## Ta<sub>8</sub>Na<sub>2</sub>C<sub>9</sub> (R-3m, No. 166), interstitial helium atom (He<sub>i</sub>)
r²SCAN results
interstitial helium binding energy: -0.86 eV
change in cell volume induced by one extra helium atom: 6.4 Å3
change in total magnetic moment of the cell on adding one He atom: 0.00 μB

## Hf<sub>3</sub>N<sub>4</sub> (Cmcm, No. 63), interstitial helium atom (He<sub>i</sub>)
r²SCAN results
interstitial helium binding energy: -2.51 eV
change in cell volume induced by one extra helium atom: 9.1 Å3
change in total magnetic moment of the cell on adding one He atom: 0.00 μB

## NaZr<sub>8</sub>TaC<sub>8</sub>Bi<sub>2</sub> (R-3m, No. 166), interstitial helium atom (He<sub>i</sub>)
r²SCAN results
interstitial helium binding energy: -0.76 eV
change in cell volume induced by one extra helium atom: 3.9 Å3
change in total magnetic moment of the cell on adding one He atom: 0.00 μB

## TiO<sub>2</sub>(B), interstitial helium atom (He<sub>i</sub>)
r²SCAN results
interstitial helium binding energy: -0.19 eV
change in cell volume induced by one extra helium atom: 0.7 Å3
change in total magnetic moment of the cell on adding one He atom: 0.00 μB